First-principles data

| formula | symmetry | system | theory | remark | top zone-centre optical mode [cm^-1] |
|---|---|---|---|---|---|
| HfCoP | P-6m2 | - | HSE06 | without LO-TO splitting | 423 |
| rhombohedral BaCaTe2 | R3m | in the unit cell of BaSrTe2 | r2SCAN | without LO-TO splitting | 177 |